Computed values

Within SevenNet-0 (machine-learned potential), Ag3 Zn1 (Pmmm, No. 47) is found to have a formation enthalpy of -0.03 eV per atom.
Within PBEsol, Br5 Na3 Tl2 (C2/m, No. 12) is found to have a V/N of 30.2 Å³/atom.
Within CAM-B3LYP, Al2 Li2 Se1 Te3 (C2, No. 5) is found to have a modulus of rigidity (Hill average) of 18.78 GPa, a Young's modulus (Voigt–Reuss–Hill average) of 47.42 GPa, a highest Γ-point phonon frequency of the simulation cell of 362.8 cm^-1, a ν (Hill average) of 0.262, a longitudinal acoustic velocity (polycrystalline average) of 3.871 km/s and a transverse sound velocity vt of the polycrystalline aggregate of 2.197 km/s.
ordered Si0.5Sn0.5 (P63mc, No. 186) (+1% biaxial strain parallel to (0001)) was studied in LDA, where its V/N equals 27.1 Å³/atom.
MnIr2Al3 (P4/mmm) was studied in SOGGA (remark: without LO-TO splitting), where its highest optical phonon frequency at Γ equals 433 cm^-1.
Within PET-OMat-S (machine-learned potential), C1 Pb1 Si4 (Imm2, No. 44) (under uniaxial strain of -2.4% in the [010] direction) (remark: without LO-TO splitting) is found to have a highest optical phonon frequency at Γ of 558 cm^-1.
Within TPSS, Cs2LiGaCl6 (Fm-3m) (at 1 GPa) is found to have a theoretical bandgap energy of 2.77 eV.
Within SevenNet-0+D3(BJ) (machine-learned potential), Ga2 In2 Se3 Te1 (Cm, No. 8) is found to have a modulus of rigidity (Hill average) of 11.49 GPa, a Young's modulus (Voigt–Reuss–Hill average) of 30.19 GPa and a ν (Hill average) of 0.314.
Ta1 Ti2 W5 (C2/m, No. 12) (+4.5% biaxial strain parallel to (001)) was studied in HSE06, where its lowest zone-centre optic mode frequency (negative when imaginary) equals 109.8 cm^-1.
Within r2SCAN+D3(BJ), Mo3 S2 Se1 Te3 (Cm, No. 8) (P = 6 GPa) is found to have a maximum first-shell Mo–neighbour separation r_max of 2.701 Å and a volume change of -9.591 %.
Within PBEsol, Hg2MgSSe2 (P3m1) is found to have a bulk modulus B of 52 GPa.
As2 Cu1 O2 Y2 Zn1 (P-4m2, No. 115) was studied in MACE-MPA-0 (machine-learned potential), where its V/N equals 16.7 Å³/atom.
Within PBEsol, Ta1 W1 (Fd-3m, No. 227) is found to have a bulk modulus B of 265 GPa.
Na2GeBr3Cl (Amm2) was studied in LDA, where its hole conductivity effective mass (directional harmonic mean) equals 1.125 m_0, its modulus of rigidity (Hill average) equals 11.21 GPa, its Young's modulus (Voigt–Reuss–Hill average) equals 28.73 GPa, its highest Γ-point phonon frequency of the simulation cell equals 225.7 cm^-1, its ν (Hill average) equals 0.281 and its longitudinal acoustic velocity (polycrystalline average) equals 3.180 km/s.
B20 PtAl (sheared by +1.5% between the [110] and [001] axes) was studied in SevenNet-0 (machine-learned potential) (remark: without LO-TO splitting), where its highest optical phonon frequency at Γ equals 301 cm^-1.
C1 Hf1 Zr1 (Pmn21, No. 31) (same cell size and shape as HfTiC) was studied in HSE06, where its density of states within about 0.2 eV of the Fermi energy equals 0.450 states/eV per atom.